Computed values

Formula; Space group; Theory; Remark; Formation energy [eV/atom]
LiBaN; P42/mmc; HSE; doubtful: it includes the strain energy of another functional's geometry; -0.39
PtCoZnGa; F-43m; HSE; not the ground state; -0.57
Ag4PbSiS6; Cm; r²SCAN; -; -0.33
VNb3CN3; P3m1; GGA-PBEsol; -; -1.04
Sc3PdO; I4/mcm; DFT-LDA; doubtful: it includes the strain energy of another functional's geometry; -1.79
In4PAsSb2; I-4; r²SCAN; -; -0.30
ReNi5; P-62m; PET-OMat-S (machine-learned potential); -; -0.02
Ga3AlSb3As; Pm; TM; doubtful: it includes the strain energy of another functional's geometry; -0.11